Cu2P in Fm-3m by DFT (PBEsol) (remark: without LO-TO splitting) => highest-frequency Γ mode without LO–TO splitting 292 cm^-1